Computed values

- FeCoAl$_4$ (F222): r2SCAN formation enthalpy -0.3 eV/atom
- Y$_2$CuFeO$_5$ (Pmn2$_1$): r2SCAN+U formation enthalpy -2.8 eV/atom
- AlTiO3 (R-3): a learned potential, on a structure that the potential relaxed and DFT didn't MLIP-relaxed volume (no DFT relaxation) 9.49 A^3/atom, E$_f$ (MLIP energy and geometry, not DFT-relaxed) -3.237 eV/atom, MLP-predicted formation energy with respect to competing phases for a structure relaxed by the MLP only, without DFT 81 meV/atom
- Mg$_4$Sc$_5$Ti$_3$S$_{16}$ (R$\bar{3}$m): r2SCAN formation enthalpy -1.9 eV/atom
- BaO (barium monoxide) (I$\bar{4}$3d): r2SCAN mean atomic volume 25 A^3/atom
- Si2Sb3 (P-3m1): r2SCAN+rVV10 density 4.75 g cm⁻³, decomposition energy (negative if stable) 127 meV/atom, cohesion energy 3.48 eV/atom, electronic DOS g(E$_F$) 0.04 per eV per atom
- Bi$_2$NiO$_5$ (P2$_1$/c): r2SCAN+U+rVV10 calculated E$_{gap}$ 1.4 eV
- PtSc2S4 (C2/c): r2SCAN+rVV10 density 4.90 g cm⁻³, decomposition energy (negative if stable) 107 meV/atom, cohesion energy 5.46 eV/atom